Simulation summary

[GGA-PBEsol] ordered Cd₀.₅Zn₀.₅S (P3m1, no. 156), -1% biaxial strain in the (0001) plane: calculated band-gap energy = 1.3 eV
[r2SCAN meta-GGA] YCrO₃ (R3̄c, no. 167) (remark: not the ground state; without LO-TO splitting): highest phonon wavenumber at q = 0 (without LO–TO splitting) = 738 cm⁻¹